Simulation summary

Compound; Symmetry; System; Method; Remark; Result
Mg2Cd3ZnO6; C2; -; BLYP; -; calculated min. direct gap 1.026 eV
W2GeSi3; P4/mmm; -; GGA-PBEsol; -; "wavenumber of the lowest-lying optical phonon at the Brillouin zone centre (negative if imaginary) 131.6 cm^-1; e-ph resistivity at 300 K (I ∥ ab) 16.45 μΩ-cm; phonon-limited resistivity along the c axis at 300 K 10.25 μΩ-cm; dimensionless electron–phonon coupling λ_el-ph 0.105; electron mean free path λ (300 K) 34.20 nm"
Ir2Hf2Ca; Fmmm; -; PET-OMAD-S (machine-learned potential); -; volume 21 Å³/atom
SnRaO3; Pm-3m; -; DFT-LDA; doubtful; orientationally averaged effective hole mass (harmonic average) 1.018 m_0
Ni3MnS4; P-43m; -; r²SCAN; -; DOS near E_F (about ±0.2 eV) 0.511 states/eV per atom
MgCaBa; I4mm; under biaxial strain of -1% in the (110) plane; HSE; -; volume 42 Å³/atom
CsPbBiBr6; P312; on the lattice of CsPbBiCl6; r²SCAN; without LO-TO splitting; top zone-centre optical mode 160 cm^-1
RuSe2; C2/m; -; optB86b-vdW; -; calculated min. direct gap 0.186 eV